DFT results

AlGa3B4N4P4 [P-6m2], +3% biaxial strain in the (0001) plane, other dimensions held by optB88-vdW => calculated smallest direct gap 0.518 eV